Relaxed structures from a DFT study of SiHCl2 adsorbed on Co/Si-terminated CoSi(100) precovered with 3.4 CO per nm²

They can include metastable forms and reference structures, such as a clean host or a free molecule. Learned potentials proposed many of the starting structures, and made any amorphous part.

A slab (C4Cl2Co48HO4Si49), relaxed in rev-vdW-DF2 with the first 48 atoms held:
108
Lattice="12.4992 0 0 -3.1248 9.3744 0 0 0 25" pbc="T T F"
Co 0 2.219 6
Co 6.25 2.219 6
Co 3.125 5.344 6
Co 9.374 5.344 6
Co 0 8.469 6
Co 6.25 8.469 6
Si 0.983 0 6.055
Si 7.232 0 6.055
Si 4.107 3.125 6.055
Si 10.357 3.125 6.055
Si 0.983 6.25 6.055
Si 7.232 6.25 6.055
Si 4.687 0.58 6.874
Si 10.937 0.58 6.874
Co 2.468 1.562 6.929
Co 8.718 1.562 6.929
Si 1.562 3.704 6.874
Si 7.812 3.704 6.874
Co -0.657 4.687 6.929
Co 5.593 4.687 6.929
Si -1.562 6.829 6.874
Si 4.687 6.829 6.874
Co 2.468 7.812 6.929
Co 8.718 7.812 6.929
Co 4.687 2.468 8.21
Co 10.937 2.468 8.21
Co 1.562 5.593 8.21
Co 7.812 5.593 8.21
Co -1.562 8.718 8.21
Co 4.687 8.718 8.21
Si 0.58 1.562 8.264
Si 6.829 1.562 8.264
Si 3.704 4.687 8.264
Si 9.954 4.687 8.264
Si 0.58 7.812 8.264
Si 6.829 7.812 8.264
Co 5.344 0 9.139
Co 11.594 0 9.139
Si 3.125 0.983 9.084
Si 9.374 0.983 9.084
Co 2.219 3.125 9.139
Co 8.469 3.125 9.139
Si 0 4.107 9.084
Si 6.25 4.107 9.084
Co -0.906 6.25 9.139
Co 5.344 6.25 9.139
Si 3.125 7.232 9.084
Si 9.374 7.232 9.084
Co -0.002 2.219 10.438
Co 6.261 2.225 10.423
Co 3.139 5.337 10.415
Co 9.382 5.338 10.429
Co 0.011 8.474 10.418
Co 6.275 8.464 10.427
Si 0.988 0.006 10.489
Si 7.233 0.003 10.469
Si 4.115 3.131 10.493
Si 10.361 3.13 10.507
Si 7.238 6.249 10.497
Si 0.986 6.251 10.484
Si 4.705 0.569 11.289
Si 10.965 0.591 11.3
Co 2.468 1.569 11.342
Co 8.723 1.566 11.3
Si 1.576 3.69 11.296
Si 7.831 3.683 11.316
Si -1.556 6.832 11.29
Si 4.703 6.787 11.285
Co 2.453 7.812 11.334
Co 8.722 7.818 11.335
Co -0.665 4.692 11.357
Co 5.599 4.675 11.364
Co 4.735 2.435 12.604
Co 1.621 5.565 12.591
Co 7.846 5.565 12.623
Co 4.677 8.645 12.553
Co -1.526 8.709 12.613
Co 11.035 2.491 12.742
Si 9.955 4.704 12.836
Si 0.602 7.759 12.836
Si 0.625 1.484 12.863
Si 6.844 1.494 12.863
Si 3.732 4.604 12.88
Si 6.84 7.712 12.853
Si 9.355 0.754 13.279
Si 3.205 0.881 13.434
Si 3.187 7.112 13.428
Si 6.355 3.986 13.475
Si 0.103 4.064 13.458
Co -0.873 6.172 13.536
Si 9.425 7.194 13.459
Co 8.383 9.305 13.505
Co 8.541 2.945 13.558
Co 2.242 2.989 13.573
Co 5.361 6.1 13.573
Co 2.24 9.234 13.562
Si 10.334 2.621 14.886
H 8.593 2.884 15.135
C -0.645 6.535 15.238
C 5.495 0.016 15.306
C 2.291 3.108 15.323
C 5.478 6.295 15.313
Cl 11.069 0.705 15.761
O -0.449 6.852 16.332
O 5.598 0.145 16.449
O 2.327 3.207 16.473
Cl 10.855 3.792 16.516
O 5.565 6.443 16.455

A slab (C4Cl2Co48HO4Si49), relaxed in rev-vdW-DF2 with the first 48 atoms held:
108
Lattice="12.4992 0 0 -3.1248 9.3744 0 0 0 25" pbc="T T F"
Co 0 2.219 6
Co 6.25 2.219 6
Co 3.125 5.344 6
Co 9.374 5.344 6
Co 0 8.469 6
Co 6.25 8.469 6
Si 0.983 0 6.055
Si 7.232 0 6.055
Si 4.107 3.125 6.055
Si 10.357 3.125 6.055
Si 0.983 6.25 6.055
Si 7.232 6.25 6.055
Si 4.687 0.58 6.874
Si 10.937 0.58 6.874
Co 2.468 1.562 6.929
Co 8.718 1.562 6.929
Si 1.562 3.704 6.874
Si 7.812 3.704 6.874
Co -0.657 4.687 6.929
Co 5.593 4.687 6.929
Si -1.562 6.829 6.874
Si 4.687 6.829 6.874
Co 2.468 7.812 6.929
Co 8.718 7.812 6.929
Co 4.687 2.468 8.21
Co 10.937 2.468 8.21
Co 1.562 5.593 8.21
Co 7.812 5.593 8.21
Co -1.562 8.718 8.21
Co 4.687 8.718 8.21
Si 0.58 1.562 8.264
Si 6.829 1.562 8.264
Si 3.704 4.687 8.264
Si 9.954 4.687 8.264
Si 0.58 7.812 8.264
Si 6.829 7.812 8.264
Co 5.344 0 9.139
Co 11.594 0 9.139
Si 3.125 0.983 9.084
Si 9.374 0.983 9.084
Co 2.219 3.125 9.139
Co 8.469 3.125 9.139
Si 0 4.107 9.084
Si 6.25 4.107 9.084
Co -0.906 6.25 9.139
Co 5.344 6.25 9.139
Si 3.125 7.232 9.084
Si 9.374 7.232 9.084
Co 0.014 2.214 10.418
Co 6.251 2.218 10.411
Co 3.145 5.354 10.425
Co 9.404 5.359 10.409
Co 0.008 8.47 10.421
Co 6.261 8.468 10.415
Si 7.229 0.012 10.478
Si 4.107 3.133 10.499
Si 10.363 3.13 10.48
Si 0.992 6.255 10.492
Si 7.247 6.251 10.478
Si -2.145 9.367 10.521
Si 4.693 0.567 11.297
Si 10.945 0.573 11.295
Co 8.7 1.584 11.323
Si 1.588 3.683 11.293
Si 7.809 3.689 11.283
Co -0.65 4.681 11.329
Co 5.588 4.689 11.332
Si -1.53 6.811 11.304
Si 4.694 6.811 11.319
Co 2.454 1.559 11.358
Co 2.456 7.813 11.361
Co 8.737 7.798 11.4
Co 7.871 5.535 12.548
Co 4.719 2.441 12.603
Co 10.974 2.458 12.586
Co 1.627 5.553 12.59
Co -1.543 8.651 12.647
Co 4.7 8.732 12.573
Si 6.814 7.778 12.704
Si 9.98 4.606 12.843
Si 0.58 1.46 12.926
Si 6.831 1.518 12.866
Si 3.755 4.641 12.92
Si 0.604 7.729 12.886
Si 3.182 0.862 13.439
Si 9.396 0.923 13.425
Si 0.1 3.973 13.409
Si 6.312 4.046 13.443
Co 5.391 6.194 13.541
Si 3.234 7.144 13.47
Co 2.244 2.984 13.567
Co 8.471 3.016 13.561
Co -0.823 6.062 13.55
Si 9.501 7.006 13.551
Co 2.233 9.245 13.565
Co 8.333 9.311 13.557
H 11.524 0.317 15.042
C 5.475 0.04 15.308
C 2.365 3.145 15.308
C 8.634 3.203 15.297
C -0.704 6.164 15.296
Si 8.219 7.876 15.26
Cl 6.276 6.88 15.657
O 8.758 3.353 16.435
O -0.607 6.24 16.443
O 5.564 0.175 16.451
O 2.446 3.266 16.453
Cl 8.897 8.061 17.198

A slab (C4Cl2Co48HO4Si49), relaxed in rev-vdW-DF2 with the first 48 atoms held:
108
Lattice="12.4992 0 0 -3.1248 9.3744 0 0 0 25" pbc="T T F"
Co 0 2.219 6
Co 6.25 2.219 6
Co 3.125 5.344 6
Co 9.374 5.344 6
Co 0 8.469 6
Co 6.25 8.469 6
Si 0.983 0 6.055
Si 7.232 0 6.055
Si 4.107 3.125 6.055
Si 10.357 3.125 6.055
Si 0.983 6.25 6.055
Si 7.232 6.25 6.055
Si 4.687 0.58 6.874
Si 10.937 0.58 6.874
Co 2.468 1.562 6.929
Co 8.718 1.562 6.929
Si 1.562 3.704 6.874
Si 7.812 3.704 6.874
Co -0.657 4.687 6.929
Co 5.593 4.687 6.929
Si -1.562 6.829 6.874
Si 4.687 6.829 6.874
Co 2.468 7.812 6.929
Co 8.718 7.812 6.929
Co 4.687 2.468 8.21
Co 10.937 2.468 8.21
Co 1.562 5.593 8.21
Co 7.812 5.593 8.21
Co -1.562 8.718 8.21
Co 4.687 8.718 8.21
Si 0.58 1.562 8.264
Si 6.829 1.562 8.264
Si 3.704 4.687 8.264
Si 9.954 4.687 8.264
Si 0.58 7.812 8.264
Si 6.829 7.812 8.264
Co 5.344 0 9.139
Co 11.594 0 9.139
Si 3.125 0.983 9.084
Si 9.374 0.983 9.084
Co 2.219 3.125 9.139
Co 8.469 3.125 9.139
Si 0 4.107 9.084
Si 6.25 4.107 9.084
Co -0.906 6.25 9.139
Co 5.344 6.25 9.139
Si 3.125 7.232 9.084
Si 9.374 7.232 9.084
Co 0.012 2.219 10.42
Co 6.258 2.221 10.416
Co 9.396 5.337 10.41
Co 3.143 5.351 10.427
Co 0.007 8.474 10.43
Co 6.261 8.469 10.415
Si 0.984 0.004 10.504
Si 7.232 0.014 10.482
Si 4.109 3.136 10.498
Si 10.363 3.121 10.498
Si 7.244 6.236 10.469
Si 0.988 6.256 10.495
Si 4.698 0.573 11.295
Si 10.958 0.555 11.299
Co 8.713 1.575 11.34
Si 1.58 3.686 11.297
Si 7.821 3.689 11.298
Co -0.66 4.683 11.343
Co 5.597 4.691 11.34
Si -1.546 6.812 11.302
Si 4.692 6.812 11.317
Co 8.741 7.785 11.307
Co 2.45 1.565 11.361
Co 2.457 7.817 11.358
Co 4.725 2.45 12.604
Co 10.982 2.42 12.618
Co 1.617 5.557 12.595
Co 7.873 5.566 12.575
Co -1.543 8.686 12.636
Co 4.713 8.726 12.578
Si 6.833 7.748 12.713
Si 0.574 1.444 12.947
Si 6.838 1.518 12.87
Si 3.749 4.644 12.908
Si 9.978 4.617 12.878
Si 0.597 7.738 12.873
Si 3.197 0.881 13.434
Si 9.433 0.884 13.439
Si 0.083 3.992 13.417
Si 6.32 4.054 13.455
Co 5.378 6.197 13.542
Si 3.222 7.146 13.462
Si 9.448 7.118 13.459
Co 2.235 2.99 13.569
Co 8.482 3.005 13.567
Co -0.863 6.099 13.562
Co 2.231 9.25 13.567
Co 8.385 9.162 13.556
C 5.495 0.039 15.31
C 2.343 3.14 15.314
C 8.621 3.159 15.312
C -0.608 6.212 15.298
Si 7.734 8.553 15.603
Cl 6.084 6.986 15.657
O -0.369 6.284 16.424
H 10.161 0.119 16.538
O 5.599 0.172 16.452
O 2.416 3.253 16.46
O 8.725 3.281 16.455
Cl 9.12 7.601 16.849

A slab (C4Cl2Co48HO4Si49), relaxed in rev-vdW-DF2 with the first 48 atoms held:
108
Lattice="12.4992 0 0 -3.1248 9.3744 0 0 0 25" pbc="T T F"
Co 0 2.219 6
Co 6.25 2.219 6
Co 3.125 5.344 6
Co 9.374 5.344 6
Co 0 8.469 6
Co 6.25 8.469 6
Si 0.983 0 6.055
Si 7.232 0 6.055
Si 4.107 3.125 6.055
Si 10.357 3.125 6.055
Si 0.983 6.25 6.055
Si 7.232 6.25 6.055
Si 4.687 0.58 6.874
Si 10.937 0.58 6.874
Co 2.468 1.562 6.929
Co 8.718 1.562 6.929
Si 1.562 3.704 6.874
Si 7.812 3.704 6.874
Co -0.657 4.687 6.929
Co 5.593 4.687 6.929
Si -1.562 6.829 6.874
Si 4.687 6.829 6.874
Co 2.468 7.812 6.929
Co 8.718 7.812 6.929
Co 4.687 2.468 8.21
Co 10.937 2.468 8.21
Co 1.562 5.593 8.21
Co 7.812 5.593 8.21
Co -1.562 8.718 8.21
Co 4.687 8.718 8.21
Si 0.58 1.562 8.264
Si 6.829 1.562 8.264
Si 3.704 4.687 8.264
Si 9.954 4.687 8.264
Si 0.58 7.812 8.264
Si 6.829 7.812 8.264
Co 5.344 0 9.139
Co 11.594 0 9.139
Si 3.125 0.983 9.084
Si 9.374 0.983 9.084
Co 2.219 3.125 9.139
Co 8.469 3.125 9.139
Si 0 4.107 9.084
Si 6.25 4.107 9.084
Co -0.906 6.25 9.139
Co 5.344 6.25 9.139
Si 3.125 7.232 9.084
Si 9.374 7.232 9.084
Co 0.023 2.22 10.425
Co 6.26 2.219 10.418
Co 9.393 5.35 10.43
Co 0.009 8.455 10.428
Co 6.264 8.464 10.413
Si 0.988 0.003 10.492
Si 7.236 0.008 10.48
Si 4.113 3.121 10.488
Si 10.36 3.135 10.472
Co 3.114 5.337 10.453
Si 0.985 6.245 10.504
Si 7.243 6.257 10.485
Si 4.697 0.569 11.293
Si 10.948 0.553 11.283
Co 2.474 1.565 11.324
Co 8.7 1.568 11.336
Si 1.585 3.709 11.317
Si 7.828 3.692 11.289
Co -0.63 4.685 11.31
Co 5.594 4.691 11.33
Si -1.546 6.81 11.326
Si 4.71 6.819 11.281
Co 2.462 7.804 11.354
Co 8.718 7.812 11.354
Co 4.731 2.441 12.614
Co 10.933 2.418 12.558
Co 7.842 5.563 12.593
Co -1.531 8.72 12.617
Co 4.749 8.702 12.583
Si 3.759 4.594 12.816
Co 1.634 5.599 12.812
Si 0.573 7.799 12.822
Si 0.587 1.492 12.854
Si 6.848 1.493 12.867
Si 9.96 4.632 12.851
Si 6.856 7.737 12.867
Si -0.02 3.922 13.336
Si 3.173 0.927 13.436
Si 9.438 0.879 13.427
Si 6.325 4 13.426
Si 3.258 7.189 13.418
Co 2.16 3.046 13.513
Co -0.919 6.126 13.503
Si 9.457 7.135 13.458
Co 8.485 2.993 13.561
Co 5.365 6.115 13.561
Co 2.236 9.251 13.555
Co 8.471 9.251 13.563
Si 1.563 5.575 15.025
C 5.441 0.017 15.3
C 11.723 0.045 15.305
C 8.628 3.16 15.303
C 5.47 6.241 15.306
Cl 2.106 3.652 15.872
Cl -0.352 6.048 15.899
H 2.433 6.438 15.892
O 5.506 0.136 16.448
O 11.815 0.178 16.449
O 8.732 3.293 16.446
O 5.557 6.35 16.453

A slab (C4Co48O4Si48), relaxed in rev-vdW-DF2 with the first 48 atoms held:
104
Lattice="12.4992 0 0 -3.1248 9.3744 0 0 0 25" pbc="T T F"
Co 0 2.219 6
Co 6.25 2.219 6
Co 3.125 5.344 6
Co 9.374 5.344 6
Co 0 8.469 6
Co 6.25 8.469 6
Si 0.983 0 6.055
Si 7.232 0 6.055
Si 4.107 3.125 6.055
Si 10.357 3.125 6.055
Si 0.983 6.25 6.055
Si 7.232 6.25 6.055
Si 4.687 0.58 6.874
Si 10.937 0.58 6.874
Co 2.468 1.562 6.929
Co 8.718 1.562 6.929
Si 1.562 3.704 6.874
Si 7.812 3.704 6.874
Co -0.657 4.687 6.929
Co 5.593 4.687 6.929
Si -1.562 6.829 6.874
Si 4.687 6.829 6.874
Co 2.468 7.812 6.929
Co 8.718 7.812 6.929
Co 4.687 2.468 8.21
Co 10.937 2.468 8.21
Co 1.562 5.593 8.21
Co 7.812 5.593 8.21
Co -1.562 8.718 8.21
Co 4.687 8.718 8.21
Si 0.58 1.562 8.264
Si 6.829 1.562 8.264
Si 3.704 4.687 8.264
Si 9.954 4.687 8.264
Si 0.58 7.812 8.264
Si 6.829 7.812 8.264
Co 5.344 0 9.139
Co 11.594 0 9.139
Si 3.125 0.983 9.084
Si 9.374 0.983 9.084
Co 2.219 3.125 9.139
Co 8.469 3.125 9.139
Si 0 4.107 9.084
Si 6.25 4.107 9.084
Co -0.906 6.25 9.139
Co 5.344 6.25 9.139
Si 3.125 7.232 9.084
Si 9.374 7.232 9.084
Co 0.008 2.224 10.427
Co 6.267 2.229 10.425
Co 3.14 5.348 10.419
Co 9.384 5.333 10.419
Co 0.008 8.476 10.423
Co 6.265 8.461 10.42
Si 0.983 0.002 10.496
Si 7.236 0.006 10.484
Si 4.115 3.137 10.491
Si 10.358 3.122 10.505
Si 7.234 6.246 10.495
Si 0.986 6.258 10.488
Si 4.703 0.572 11.293
Si 10.941 0.562 11.305
Co 8.74 1.527 11.31
Co 2.456 1.569 11.348
Si 1.58 3.696 11.293
Si 7.827 3.686 11.304
Co -0.66 4.694 11.347
Si -1.555 6.819 11.303
Si 4.703 6.817 11.293
Co 2.455 7.821 11.338
Co 8.734 7.783 11.299
Co 5.596 4.69 11.359
Co 4.724 2.443 12.591
Co 10.988 2.472 12.633
Co 1.613 5.571 12.595
Co 7.865 5.6 12.615
Co -1.519 8.701 12.621
Co 4.718 8.698 12.582
Si 0.605 1.504 12.878
Si 6.857 1.508 12.864
Si 3.731 4.617 12.865
Si 9.975 4.649 12.88
Si 0.6 7.743 12.862
Si 6.841 7.779 12.862
Si 3.206 0.886 13.431
Co 8.449 3.051 13.408
Si 0.091 4.018 13.434
Si 3.199 7.141 13.422
Si 9.435 7.183 13.441
Co 8.445 9.3 13.417
Si 9.457 0.917 13.468
Si 6.352 4.019 13.471
Co 2.25 2.996 13.569
Co -0.868 6.115 13.565
Co 5.35 6.139 13.552
Co 2.239 9.248 13.56
C 5.489 0.026 15.304
C 2.338 3.132 15.315
C -0.807 6.253 15.312
C 5.47 6.271 15.299
O 5.577 0.143 16.45
O 5.549 6.379 16.446
O 2.407 3.246 16.462
O -0.753 6.365 16.46
